DFT results

At the r2SCAN+rVV10 level, Y6BiSe4 [Cmcm] shows a density of 6.26 g/cm³, an energy above competing phases of 4 meV/atom, a cohesive energy of 5.28 eV/atom and a states at Fermi level of 0.55 per eV per atom. According to DFT-HSE06, Mg2HgS3 [Cmc21] has a net moment of 0.00 μB per atom. At the DFT-r2SCAN level, the (011) surface of CaPtZn [Cmcm] shows a work function of 3.29 eV. At the the study of adsorption in HSE06 (starting from r2SCAN's structures) level, a (10-1)-oriented monocalcium aluminate surface [P21] shows an adsorption energy of NH3 by HSE06 of -1.16 eV. At the r2SCAN+rVV10 level, Ag8CoSn3Te4S8 [Fmm2] shows a density of 5.50 g/cm³, an energy above competing phases of 111 meV/atom, a cohesive energy of 3.33 eV/atom and a states at Fermi level of 0.21 per eV per atom. According to DFT-r2SCAN, Sc2PS [R-3m] has an energy of formation of -1.97 eV per atom. At the r2SCANh level, Zn16InAl15O16N16 [Cm] (ISPIN = 1) shows a density of 4.77 g/cm³. At the PBEsol, at the ground state's structure level, Ca2ZrO4 [Pbca] shows an estimated depth of Ce³⁺'s 5d level below the conduction band of 0.19 eV. At the DFT-PBEsol level, NbNi2Se3 [P21/m] shows a bulk modulus of 33 GPa. According to r2SCAN+rVV10, Sc3SnN2 [P63/mmc] has a shear modulus of 102 GPa and a Young's modulus of 247 GPa. At the DFT-r2SCAN level, lithium scandium tungstate [C2/c] shows a volume of 11.3 Å³ per atom. According to DFT-r2SCAN, the (110) surface of Bi17In6SbO36 [P1] has a surface energy of 0.33 J/m².